First-principles data

rhombohedral KHBr2 [No. 166]
functional: SevenNet-0 (machine-learned potential)
elastic constant C44: 1.42 GPa
Poisson's ratio (Hill average): 0.401
longitudinal speed of sound in a polycrystal: 2.120 km/s
transverse speed of sound in a polycrystal: 0.862 km/s
elastic Debye temperature: 87.02 K

AgCd2InSe4 [I-42m]
functional: PET-OMAD-S (machine-learned potential)
elastic constant C44: 21.70 GPa
Poisson's ratio (Hill average): 0.367
longitudinal speed of sound in a polycrystal: 3.530 km/s
transverse speed of sound in a polycrystal: 1.620 km/s
elastic Debye temperature: 179.6 K

hexagonal MoNi2 [No. 191]
functional: EAM (force field)
elastic constant C44: 27.38 GPa
Poisson's ratio (Hill average): 0.334
longitudinal speed of sound in a polycrystal: 4.651 km/s
transverse speed of sound in a polycrystal: 2.321 km/s
elastic Debye temperature: 328.6 K

tetragonal MgGa2GeN4 [No. 82]
functional: PET-MAD-S 1.6 (machine-learned potential)
elastic constant C44: 149.0 GPa
Poisson's ratio (Hill average): 0.251
longitudinal speed of sound in a polycrystal: 7.732 km/s
transverse speed of sound in a polycrystal: 4.461 km/s
elastic Debye temperature: 652.8 K